Ba3Ge2As4 [C2/c] | r2SCAN+rVV10 | distance between the nearest germanium and arsenic atoms: 2.36 angstrom | distance between the nearest barium and arsenic atoms: 3.21 angstrom
CsAgInF6 [Imma] | r2SCAN | distance between the nearest silver and fluorine atoms: 2.05 angstrom | distance between the nearest indium and fluorine atoms: 2.06 angstrom | distance between the nearest cesium and fluorine atoms: 3.21 angstrom
ordered YSb0.75P0.25 [Cmmm] | r2SCAN+rVV10 | distance between the nearest yttrium and phosphorus atoms: 2.92 angstrom | distance between the nearest yttrium and antimony atoms: 3.03 angstrom
TlBiCo2Cl8 [R-3] | r2SCAN+U+rVV10 | distance between the nearest cobalt and chlorine atoms: 2.20 angstrom | distance between the nearest bismuth and chlorine atoms: 2.72 angstrom | distance between the nearest thallium and chlorine atoms: 3.55 angstrom